Simulation summary

Crystal; Space group; Case; Theory; Remark; Result
Nb₂IrCo₃; No. 194; (10-10) slab, film thickness 12.3 Å; r²SCAN+rVV10; -; E_vac − E_F 4.33 eV
Au₂Zn₂In; No. 139; Ge-for-In substitution (Ge_In), on 1 of 5 sublattice sites; r2SCAN meta-GGA; -; substitution energy 0.86 eV
AgIn₂Ga₉; No. 123; neutral In vacancy defect (Vac_In), 24-site supercell, all Δμ = 0 relative to the elemental phases; GGA-PBEsol; doubtful; energy of formation 0.46 eV
NbMoN; No. 129; (100) slab, film thickness 9.2 Å; r2SCAN meta-GGA; -; surface energy σ 3.24 J/m²